DFT results

RbBF4 (Pnma, No. 62)
functional: r2SCAN
bulk elastic modulus: 20 GPa

Ca2NiSi3 (Fmmm, No. 69)
functional: r2SCAN
bulk elastic modulus: 77 GPa

Zn4Te3Se (Pmn21)
functional: r2SCAN
bulk elastic modulus: 53 GPa

NiVO(AsO4) (C2/c, No. 15)
functional: r2SCAN+U
bulk elastic modulus: 138 GPa

ScGa2AlO6 (R3, No. 146)
functional: r2SCAN
bulk elastic modulus: 219 GPa

CoRu5 (P-6m2)
functional: r2SCAN
bulk elastic modulus: 306 GPa

Ti2VGa (Cmcm, No. 63)
functional: r2SCAN
bulk elastic modulus: 123 GPa

Li2SnF6 (P42/mnm, No. 136)
functional: r2SCAN+U+rVV10
bulk elastic modulus: 59 GPa